r2SCAN+rVV10 gives pseudomorphic Ag on Ir(110) a misfit strain εm of the film, referenced to its own fcc (110) (tensile positive) of -6.0 %.
LAK on r2SCAN geometries gives an O atom (neighbours Ga at 1.83 Å (which has 3 O), In at 2.07 Å (5 O), In at 2.28 Å (6 O); 3.05 Å from the defect) at an O vacancy (charge +1; the missing O was bonded to 1 In and 2 Ga; nearest metals Ga at 1.8 Å, Ga at 1.8 Å, In at 2.5 Å, Ga at 3.0 Å and Zn at 3.2 Å) in amorphous In-Ga-Zn oxide (In:Ga:Zn = 1:3:2) (remark: not checked against measurements; a learned potential made the glass; this form is never the stable one in HSE06) an isotropic hyperfine interaction constant of the ¹⁷O nucleus of -33.8 MHz, a principal value of A(¹⁷O) with the smallest magnitude of -19.0 MHz, a ¹⁷O hyperfine principal value (intermediate in magnitude) of -20.0 MHz and a principal ¹⁷O hyperfine coupling constant of largest magnitude of -62.3 MHz.
r2SCAN+rVV10//rev-vdW-DF2 predicts that the reaction Cu(dmap)2(g) + 2 Al(C2H5)3(g) → CuAl2(s) + Hdmap(g) + CH3N(CH3)CH2C(CH3)O(g) + 6 C2H4(g) + 3 H2(g) (Hdmap: 1-dimethylamino-2-propanol, dmap: 1-dimethylamino-2-propoxide) (remark: this method missed its lab check, putting depositions too far uphill) has a ΔEel for the reaction of 5.12 eV, a reaction free energy at 200 °C with each gas at 1 bar of -1.08 eV, a reaction free energy at 300 °C with each gas at 1 bar of -2.19 eV and a reaction free energy at 400 °C with each gas at 1 bar of -3.28 eV.
PBEsol (partly with r2SCAN force constants) + T-matrix and Boltzmann transport predicts that a Ge atom occupying a C lattice site in 4H-silicon carbide (4H polytype, hexagonal carbon site, q = +2, 2 unpaired spins, without phonon-carrier scattering, defect density 1e20 cm⁻³) (remark: the same calculation in r2SCAN missed its lab check on dopants that give free carriers; the defect's scattering is probably a little low; leaves out scattering by the defect's spin or reorientation; rough, as its electronic state depends on the k-points; the force constants are rough; sensitive to a small gap between the defect's levels) has a κL (⊥ c, 300 K) of 94.0 W/mK and a c-axis lattice thermal conductivity κL at room temperature of 80.2 W/mK.
LAK on r2SCAN geometries gives an O atom (bonded to 1 Ga and 2 Zn; to 1 Ga and 3 Zn without the defect; 2.98 Å from the defect) at interstitial H (charge -1; as H on metal; nearest metals Ga at 1.6 Å, In at 2.1 Å, Zn at 2.6 Å, Zn at 3.2 Å and Zn at 3.3 Å) in amorphous InGaZnO4 quenched at 3 K/ps (remark: such values missed their lab check; a learned potential made the glass; usually not the lowest form at this charge; includes a lasting rearrangement of the glass) a ¹⁷O quadrupole coupling C_Q (eQV_zz/h) of 2.93 MHz.
HSE06+rVV10 on r2SCAN+rVV10 geometries predicts that one Pb atom on free-standing monolayer 1H-MoSe2 with one Se vacancy in the upper face (remark: the same calculation in r2SCAN+rVV10 missed its lab check) has a maximum binding energy over all sites, relative to the free atom (positive = bound) of 3.85 eV and an ETS (through-sheet penetration, free atom = 0) of 2.53 eV.
PBE0-D3(BJ)//ωB97X-D3(BJ) predicts that the gas-phase reaction e + BHCl → BH + Cl⁺ + 2e (remark: not checked against measurements) has a thermochemical threshold at 0 K of 17.75 eV.
r2SCAN molecular dynamics gives the recoil ejection of Mo from the surface of Mo(110), with half a layer of O in threefold hollows (2×1) (kick along the outward normal to the Mo atom, which has 10 Mo-Mo and 1 Mo-O bonds to the surface and lies 1.20 Å below the highest atom, 1.12 nm² cell at 0 K) (remark: not checked against measurements) an estimated outward kinetic energy of the ejected Mo atom after a recoil of 9.246 eV of 0.21 eV and an estimated outward kinetic energy of the ejected Mo atom after a recoil of 11.07 eV of 2.45 eV.
harmonic transition-state theory on r2SCAN+rVV10//rev-vdW-DF2 gives the reaction NbCp2* → Nb(Cp)* + (Cp)* on Si-terminated NbSi2(10-12) (remark: the same calculation in rev-vdW-DF2 missed its lab check on barriers) a log10 of the forward rate constant in s⁻¹ at 200 °C of 10.6, a log10 of the forward rate constant in s⁻¹ at 300 °C of 11.1, a log10 of the forward rate constant in s⁻¹ at 400 °C of 11.4 and a log10 kb (s⁻¹ per site, unit coverages) at 300 °C of 0.6.
PBE0-D3(BJ) on r2SCAN+rVV10 geometries predicts that one Ne atom in Si4O5N2 glass (bottleneck of one cell, ring = 7 Si + 3 N + 4 O, d(bottleneck center–nearest atom) = 2.2 Å in the unperturbed host, guest–host d_min = 2.40 Å for Ne···O) (remark: not checked against measurements; a learned potential made the glass) has an overall permeation barrier along the optimal minimum-energy path (MEP) through the glass, referenced to the isolated gas species of 0.43 eV and a diffusion energy barrier ΔE_diff (top of the easiest pathway through the glass, with the lowest-energy site as zero) of 0.50 eV.
r2SCAN+rVV10 predicts that w-GaN:Sc with Sc at 16.7% of cation sites ((0001)-oriented film at +1% biaxial strain, single Ga40Sc8N48 special quasirandom structure, monodomain) has a frozen-ion piezoelectric constant e33 of -0.84 C/m², an internal-strain term of e33 of 2.28 C/m² and a clamped-ion elastic constant C33 of 394 GPa.
optB88-vdW//r2SCAN+rVV10 gives the reaction O-H* + Ru(EtCp)2 → O-Ru(EtCp)* + EtCpH (Ru(EtCp)2 = bis(ethylcyclopentadienyl)ruthenium) at a full inhibitor layer of trimethoxy(phenyl)silane (bound by SiPh(OMe)3 + H* → SiC8H11O2* + CH4O; 2.1 per nm²) on amorphous SiO2 with 4.1 OH per nm² (1.45 nm² cell) (remark: not checked against measurements; one patch of a glass that a learned potential made; the slab has a lower form) an ETS relative to the separated reactants of 1.75 eV, an energy barrier with respect to the adsorbed state of 2.71 eV, a reaction energy to the adsorbed products, relative to the separated reactants of 0.87 eV and an overall reaction energy, separated reactants to separated products of 1.60 eV.
r2SCAN with semicore states predicts that a Ga atom (bonded to 5 O at 1.88 to 2.10 Å) in amorphous In-Ga-Zn oxide (In:Ga:Zn = 1:3:6) (defect-free, quenched sample 2) (remark: such values missed their lab check; a learned potential made the glass; the sign means little, as η is near 1) has a NQCC C_Q for Ga-71 of -20.6 MHz.
r2SCAN + SOC gives orthorhombic CaRh2B2 in No. 70 (r2SCAN-optimized geometry with lattice parameters a < b < c) a ρ₀λ product along a (constant mean free path approximation) of 35.3 ×10⁻¹⁶ Ω m², a b-axis ρ₀λ figure of merit in the constant-mean-free-path approximation of 33.0 ×10⁻¹⁶ Ω m², a ρλ along the c axis at constant λ of 65.8 ×10⁻¹⁶ Ω m² and a ρ×λ figure of merit (constant mean free path, from the isotropic average of the conductivity tensor) of 40.6 ×10⁻¹⁶ Ω m².
r2SCAN+rVV10//rev-vdW-DF2 gives the reaction cyclo[C(C(C)(CH2))CHCC(C)CHCH]* → CH2C(C)C(CHC)CHCHCC* on Ru(10-11) (remark: the same calculation in rev-vdW-DF2 missed its lab check) an energy barrier for the surface reaction from the adsorbed initial state of 0.56 eV.
HSE06 ΔSCF on r2SCAN geometries predicts that a Ga atom (neighbours O at 1.81, 1.84, 1.86 and 1.90 Å; nearest metal Zn at 2.83 Å) in a-GaZnO (Ga:Zn = 2:1) (quenched structure 1, no defects) (remark: not checked against measurements; a learned potential made the glass) has an EB(Ga 2p) − ⟨EB(Ga 2p, defect-free film)⟩ of -0.21 eV.